Q: What does LAK on r²SCAN geometries give for a Zn atom (bonded to 5 O; to 4 O without the defect; 3.44 Å from the defect) at interstitial H (charge +1; as a hydroxyl; nearest metals Ga at 2.4 Å, Zn at 2.6 Å, Ga at 2.6 Å, Ga at 3.1 Å and Zn at 3.1 Å) in amorphous InGaZnO4 (a-InGaZnO4) (remark: such values missed their lab check; a learned potential made the glass)?
A: The zinc-67 quadrupolar coupling C_Q is 35.0 MHz.